Calculated properties

[r²SCAN] HfSiO4 [I41/amd], Y on Hf's site next to interstitial H, charge 0, C1 symmetry, atom: the defect's H, with 1 O and 1 Y as neighbours: ∠O–H–Y = 67 degrees, H...O separation to the closest acceptor toward which the O-H bond is directed = 1.91 Å, donor–acceptor distance d(O···O) for the closest acceptor faced by O–H = 2.88 Å, donor–hydrogen–acceptor angle for O–H and the nearest acceptor it faces (O) = 163 degrees